Compound	Case	Theory	Remark	Slab energy in excess of the bulk crystal and free HF at 0 K, divided by the total area of both surfaces [J/m2]	Energy with respect to the bulk monoclinic (P21/c) phase and isolated HF at 0 K [meV per cation]
vacuum-separated ZrO$_{2}$ (001) slab containing 6 cation planes and constructed from the non-centrosymmetric orthorhombic structure (space group Pca2_1)	bulk polarization along c, both surfaces with 2 HF adsorbed apiece per 27 Å² cell, surface polarity assigned as cleaved	r2SCAN+rVV10	not checked against measurements; the film left that phase as it relaxed, and what it became depends on the search	-1.008	-245.2